Simulation summary

Within PBEsol ΔSCF on r2SCAN+rVV10 geometries, a surface Cu atom (bonded to O, and to O of the adsorbate; 0.6 Å below the adsorbate-free surface's top heavy atom) beside intact adsorbed iPrOH on clean (111) surface of Cu₂O (adsorbate coverage of 0.81 per nm²) (remark: its lab check passed, but had no case like this; another termination may be more stable; the surface is metastable, as it has a lower form; includes a rearrangement of the slab; less sure for a transition metal in a compound) is found to have a Cu 2p3/2 binding energy shift relative to the substrate peak of 0.27 eV.